{"compound": "C₆FI₂N₃O₆", "space_group": "C2, monoclinic", "system": "+2% strain applied along the [001] axis", "method": "B1WC", "calculated smallest direct gap [eV]": 3.274}
{"compound": "MoRu₃Co₂", "space_group": "P6̄m2, hexagonal", "method": "GGA-PBEsol", "density of states within about 0.2 eV of the Fermi level [states/eV per atom]": 1.089, "spin polarisation near the Fermi level [%]": -0.63, "largest spin moment on one atom [μB]": 1.040, "magnetocrystalline anisotropy (positive for an easy axis) [meV/atom]": 0.009, "magnetocrystalline anisotropy per volume (positive for an easy axis) [MJ/m³]": 0.110, "orbital moment of the most magnetic element [μB]": 0.057}